Simulation summary

At the ωB97X-D3(BJ) level, the product complex (PC) for the ligand exchange Pt(CH2CHCH2)2(g) + Si2H6(g) → PtH(CH2CHCH2)(g) + CH2CHCH2SiH2SiH3(g) (spin singlet) shows a C-Si Mayer bond order (extra bond between the reactants) of 0.17 and a total Hirshfeld charge of the reactant 1 fragment of 0.12 e.